First-principles data

- aqueous reaction Si(NH$_2$)$_2$(OH)-NHSiH$_3$ + H$_3$PO$_4$ + H$_3$O⁺ (Si–N cleavage, silicon nitride cluster model), 3 more waters included explicitly, 1 mol dm⁻³ etchant with its components already associated, proceeds associatively: PBE0-D3(BJ)/SMD//B3LYP-D4 (remark: this method missed its lab check; no saddle was found, so a constrained structure stands in for it) ΔG(TS4) vs. separated reactants (Si–N cleavage, 25 °C) -51.0 kJ/mol
- the gas-phase protolysis Ir(EtCp)(cod) + HI → Ir(cod)I + EtCpH, EtCpH: 1-ethylcyclopentadiene, cod: 1,5-cyclooctadiene: transition-state theory with Eckart tunneling on ωB97M-V//ωB97X-D3(BJ) (remark: this method missed its lab check on rates) log10 of the reaction efficiency k/k$_{coll}$ at 100 °C in the high-pressure limit -14.2, log10 of the reaction efficiency k/k$_{coll}$ at 200 °C in the high-pressure limit -12.2, log10 of the reaction efficiency k/k$_{coll}$ at 300 °C in the high-pressure limit -10.9, log10 of the reaction efficiency k/k$_{coll}$ at 400 °C in the high-pressure limit -9.9
- freestanding (-111)-oriented monoclinic ZrO$_2$ (P21/c) thin film with a thickness of 5 cation layers, each surface carrying 4 added H$_2$O per 44 Å²: one-shot HSE06 on r2SCAN+rVV10 orbitals and geometries (remark: not checked against measurements; some molecules are loosely bound and turn easily; sensitive to the arrangement of H) IP − IP_bare (each from the bulk valence band edge and averaged over both faces) -1.60 eV
- isolated neutral F–Cs diatomic system, lowest-energy state found, with respect to the isolated atoms: scalar-relativistic MP2 (remark: not checked against measurements) interaction potential at an internuclear distance of 0.2 Å 8868.2 eV, interaction potential at an internuclear distance of 0.25 Å 5461.5 eV, interaction potential at an internuclear distance of 0.3 Å 3617.8 eV, interaction potential at an internuclear distance of 0.35 Å 2525.3 eV, interaction potential at an internuclear distance of 0.4 Å 1803.8 eV, interaction potential at an internuclear distance of 0.45 Å 1304.9 eV
- an adlayer of OH on W(110), 1.14 nm² cell: RPBE//rev-vdW-DF2 average formation energy per adsorbate at a coverage of 12.3 nm⁻², relative to gas-phase H$_2$O and H$_2$ -0.71 eV, average formation energy per adsorbate at a coverage of 14.1 nm⁻², relative to gas-phase H$_2$O and H$_2$ -0.66 eV, average formation energy per adsorbate at a coverage of 14.9 nm⁻², relative to gas-phase H$_2$O and H$_2$ -0.55 eV
- TiN(001)/amorphous Ta$_2$O$_5$/TiN(001) MIM structure, IF2: LAK (remark: one small model of the interface; the same calculation in HSE06 failed its lab check) Φ$_{Bn}$ = E$_C$(oxide) − E$_F$(metal) 0.65 eV
- Al(C$_2$H$_5$)$_2$Cl adsorbed on the Al/Sc-terminated Al$_3$Sc(111) surface: r2SCAN+rVV10//rev-vdW-DF2 (remark: the same calculation in rev-vdW-DF2 missed its lab check) binding energy to the surface (negative if bound) -1.74 eV, formation energy referenced to solid Al and gas-phase CH$_4$, HCl and H$_2$ 0.27 eV
- (-111)-oriented monoclinic HfO$_2$ after surface hydroxylation (2.3 × 10¹⁴ terminal and 2.3 × 10¹⁴ bridging OH groups/cm²), Cl atom (in Cl3MoO; bonded to Mo, and to Hf of the surface; Cl-Mo 2.47 Å, Cl-surface Hf 2.70 Å; one of 2 alike) of the adsorbed product of the step O-H* + MoOCl4 → O-MoOCl3* + HCl, coverage 0.76 × 10¹⁴ cm⁻²: PBEsol ΔSCF on r2SCAN+rVV10 geometries (remark: not checked against measurements; the product may have lower forms) ΔE$_B$(Cl 2p3/2) relative to Mo-bonded Cl in MoOCl$_4$ gas -1.83 eV
- La-doped polar orthorhombic ZrO$_2$ (Pca2₁) with La on 6.25% of cation sites and charge-compensating vacancies on 1.56% of O sites, (001)-oriented film at 0% biaxial strain, single Zr$_{30}$La$_2$O$_{63}$ special quasirandom structure: DFT-r2SCAN (remark: not checked against measurements) cell parameter a 5.317 Å, lattice constant b 5.099 Å, lattice constant c 5.144 Å
- BCl* dissociation to B* and Cl* on the Ir(111) surface: RPBE//rev-vdW-DF2 barrier height from the adsorbed reactant to the transition state 1.51 eV
- the aqueous conversion of [Cu(C5H7NO4)(H2O)]⁻ (distorted T-shaped, singlet, ligand bound by 1 amine N and 1 carboxyl O) to [Cu(C5H7NO4)(H2O)2]⁻ (T-shaped, singlet, ligand bound by 1 amine N), balanced by liquid water; ligand, in any protonation state: L-glutamate: PBE0-D3(BJ)/SMD//B3LYP-D4 with no outer waters (remark: not checked against measurements) standard free energy change ΔG° at 25 °C 7.3 kJ/mol
- fluorinated anatase TiO2(101), with 5.2 terminal F and 5.2 bridging F per nm², etch step *TiF2 + *O + HF(g) + HF(g) → *TiF2-F + *O-H + HF(g) (HF splitting its H-F bond over TiF2 and O, with a second HF as the proton's relay), 1.16 nm² surface cell: r2SCAN+rVV10 (remark: not checked against measurements) ΔE$_{ads}$ of the co-adsorbed reactant pair (negative if favorable) -0.73 eV, ΔE$_{rxn}$ with reactants and products at infinite separation 0.40 eV, E(adsorbed products) − E(separated reactants) 0.00 eV, desorption energy E$_{des}$ of the volatile product 0.40 eV
- wurtzite aluminum nitride (space group P6$_3$mc, hexagonal), $\mathrm{Re_{Al}}$ defect, minimum-energy configuration at every charge state: DFT-HSE06 (remark: not checked against measurements) variation in defect formation energy with Fermi level at the top of the valence band, charge state +1, isotropic volume change of -1.5% 82 meV, variation in defect formation energy with Fermi level at the top of the valence band, charge state +1, isotropic volume change of +1.5% -78 meV, strain-induced shift in formation energy under -2% in-plane biaxial strain on (001), q = +1, E$_F$ = E$_{VBM}$ 174 meV, strain-induced shift in formation energy under +2% in-plane biaxial strain on (001), q = +1, E$_F$ = E$_{VBM}$ -141 meV, formation energy at -1% strain under [100] uniaxial stress relative to the unstrained crystal, charge state +1, energetically most favourable orientation, Fermi level at the valence band maximum 11 meV, formation energy at +1% strain under [100] uniaxial stress relative to the unstrained crystal, charge state +1, energetically most favourable orientation, Fermi level at the valence band maximum -37 meV
- alpha-alumina (space group R-3c, rhombohedral), $\mathrm{F_{O}}$–$\mathrm{H_{i}}$ complex, charge +1, spin 1/2, about C1 symmetry, nucleus: F with 4 Al at 1.93 to 2.20 Å and 1 H at 2.01 Å, part of the defect, 2.01 Å from the atom with the most spin: DFT-HSE06 (remark: this charge is never the stable one; in a test radical the isotropic part was over 25% off the all-electron value) a$_{iso}$(¹⁹F) 311 MHz, anisotropic ¹⁹F hyperfine constant b (A∥ = a + 2b) 59.9 MHz
- Si-terminated MnP-type RhSi(011) with an adlayer of CH (axes b < a < c), surface cell area 1.58 nm²: rev-vdW-DF2 (remark: the surface itself rearranges) work function at an adsorbate density of 10.1 nm⁻² 4.34 eV, mean net charge per adsorbate from Bader analysis, coverage 10.1 per nm² -1.27 e, work function at an adsorbate density of 10.7 nm⁻² 4.22 eV, mean net charge per adsorbate from Bader analysis, coverage 10.7 per nm² -1.28 e, work function at an adsorbate density of 11.4 nm⁻² 4.16 eV, mean net charge per adsorbate from Bader analysis, coverage 11.4 per nm² -1.25 e
- bare hexagonal La2O3(0001), surface O atom (bonded to 3 La; level with the surface's top heavy atom; one of 9 alike): HSE06 ΔSCF on r2SCAN+rVV10 geometries (remark: its lab check passed, but had no case like this; a little less sure, as it converged slowly) O 1s CEBE (vs. vacuum, calibrated to one measured line) 533.07 eV
- Mo at the hcp Ru Σ13 (31-40)[0001] symmetric tilt boundary, area per solute atom of 0.83 nm²: DFT-PBEsol (remark: the same calculation in r2SCAN missed its lab check) lowest segregation energy, referenced to a substitutional site in bulk Ru (negative values favour segregation) -0.44 eV
- amorphous In-Ga-O with In:Ga = 1:1, O atom (neighbours In at 2.02 Å (which has 6 O), In at 2.15 Å (7 O), In at 2.16 Å (5 O), In at 2.30 Å (4 O); 3.28 Å from the defect) at an O vacancy holding one H (charge -1; as H on metal; the missing O was bonded to 3 In and 1 Ga; nearest metals In at 2.0 Å, Ga at 2.1 Å, In at 2.2 Å, In at 2.4 Å and Ga at 3.2 Å): DFT-r2SCAN (remark: such values missed their lab check; a learned potential made the glass; it may ionize in a larger cell; metals trap two of the electrons, and in HSE06 such forms are almost never as stable as charge +1; the sign means little, as η is near 1) ¹⁷O NMR quadrupolar coupling parameter C_Q -2.38 MHz, electric field gradient asymmetry parameter 0.86
- tetragonal Mo$_5$Ge$_3$ (space group I4/mcm, tetragonal), at the r2SCAN equilibrium geometry: r2SCAN+SOC ⟨v$_F$⟩ 3.37 ×10⁵ m/s
- OH-terminated α-cristobalite SiO$_2$(101) bearing 4.9 single Si–OH groups per square nanometer, C atom (in C9H22N3, which has no bond to the surface; bonded to 3 N) of reacted N,N'-diisopropyl-N'',N''-dimethylguanidine (turned into C9H22N3 (with H from the slab, with no bond to the surface)), coverage 0.61 × 10¹⁴ cm⁻²: r2SCAN ΔSCF on r2SCAN+rVV10 geometries (remark: its lab check passed, but had no case like this; other products may be lower) BE(C 1s) relative to E$_{vac}$ of the surface prior to adsorption (single-line experimental calibration) 294.12 eV
- amorphous SiO$_2$ (OH/Si = 1/6, modeled as Si$_{36}$O$_{75}$H$_6$), reaction Si-OH + H2O → Si-OH + H2O of one molecule with one Si-OH bond, at one 1.61 Å bond in a linkage with Si–O–H angle 120°, chosen for a low saddle-point energy, nearest neighbours 4 O for the attacked Si and 1 H plus 1 Si for the leaving O: rev-vdW-DF2 on r2SCAN+rVV10 geometries (remark: not checked against measurements; the glass is a bond-switching model) reactant complex energy with respect to the isolated molecule and the empty glass -0.83 eV
- SiHI* → SiH* + I* on the Si-terminated NbSi$_2$(10-12) surface: RPBE//rev-vdW-DF2 (remark: not checked against measurements) reaction energy relative to isolated adsorbed species, without coadsorbate interactions -0.61 eV
- low-density amorphous InGaZnO$_4$ (5.24 g/cm³), O atom (bonded to 1 In, 1 Ga and 1 Zn at 1.85 to 2.11 Å), quenched sample no. 5, free of defects: LAK on r2SCAN geometries (remark: such values missed their lab check; a learned potential made the glass) ¹⁷O NMR quadrupolar coupling parameter C_Q 5.27 MHz
- third intermediate in the aqueous cleavage of the Si-Sn bond of SiF3-SnH3 (a cluster model of SiGeSn) by HF2⁻, 3 further explicit waters, etchant at 1 mol/L, associative path; at this point: with the bond broken and a new group on the center: B3LYP-D4/C-PCM Si–Sn_LG distance (LG: leaving group) 4.902 Å
- polar orthorhombic (Pca21) Hf0.5Zr0.5O2 with Ba on 3.12% of the cation sites and compensating vacancies on 1.56% of the O sites, (001) film at -3% biaxial strain, one quasi-random Zr16Hf15BaO63 cell, single domain, axis 1 the long one and 3 along the polarization as counted from fluorite: DFT (LDA) (remark: not checked against measurements; functionals disagree widely) piezoelectric strain coefficient d$_{33}$,f of a clamped thin film, normal to the film plane -2.45 pm/V
- wurtzite gallium nitride (space group P6$_3$mc, hexagonal), $\mathrm{N_{Ga}}$ defect, charge +1, C3v symmetry, local vibrational mode: the highest of 5, 2-fold degenerate: HSE06 at r2SCAN's lattice (remark: may lie within the host's longitudinal optical band) harmonic frequency 879 cm^-1
- the reaction Ru(EtCp)2(g) + Al(CH3)3(g) → RuAl(s) + 17/7 cyclo[C(CHCH3)CHCHCHCH](g) + 53/14 H2(g): RPBE//rev-vdW-DF2 (remark: this method missed its lab check, putting depositions too far uphill) electronic contribution to the reaction energy 2.57 eV, free energy change of the reaction at 200 °C, 1 bar of each gas -0.64 eV, free energy change of the reaction at 300 °C, 1 bar of each gas -1.16 eV, free energy change of the reaction at 400 °C, 1 bar of each gas -1.69 eV
- gaseous Fe(OH)(Me-amd), name: (N,N'-dimethylacetamidinato)(hydroxo)iron: B2GP-PLYP-D3(BJ)//ωB97X-D3(BJ) (remark: not checked against measurements) ionisation energy (vertical) 7.62 eV, IE_ad 7.15 eV
- reaction cyclo[CCH2CHCHCHCHCHCH]* → CH2CCHCHCHCHCHCH* on Al-terminated θ-CuAl2(001): rev-vdW-DF2 (remark: this method missed its lab check) barrier height from the adsorbed reactant to the transition state 1.23 eV
- reaction MoH2Cp2* → MoHCp2* + H* on Si-terminated Mo3Si(110): harmonic transition-state theory on optB88-vdW//rev-vdW-DF2 (remark: the same calculation in rev-vdW-DF2 missed its lab check on barriers) log10 k$_{fwd}$ (s⁻¹) at 200 °C 10.1, log10 k$_{fwd}$ (s⁻¹) at 300 °C 10.8, log10 k$_{fwd}$ (s⁻¹) at 400 °C 11.3, lg(k$_{rev}$/s⁻¹) at 300 °C, site-normalised, unit coverages 11.1, log10 of the reactive sticking coefficient at 300 °C 0.0
- (0001) surface of β-Si$_3$N$_4$ covered by 6.0 NH$_2$ and 6.0 NH per nm², reaction N-SiH2I* + NH3 → N-SiH2(NH2)* + HI (co-reactant's ligand exchange; following N-H* + SiH2I2 → N-SiH2I* + HI; the grafted Si is bonded to one NH of the surface), 1.50 nm² surface cell: transition-state theory on ωB97M-V//r2SCAN+rVV10 (remark: r2SCAN+rVV10 missed its lab check on barriers; the products lie above the transition state) log10 k (s⁻¹) for barrier crossing from the adsorbed state, 300 °C 7.5, log10 k (s⁻¹) for barrier crossing from the adsorbed state, 400 °C 8.0
- splitting of the Si–O linkage of SiF$_3$-OSi(NH$_2$)$_3$ (a molecular model of silicon oxynitride) by the OH⁻ anion in aqueous media, plus 3 explicit H2O, etchant conc. 1 M, proceeding associatively: r2SCAN-D4/SMD//B3LYP-D4 (remark: this method missed its lab check; no saddle was found, so a constrained structure stands in for it) relative Gibbs energy of TS1 (Si-O formation, 25 °C, separated reactants taken as zero) 34.1 kJ/mol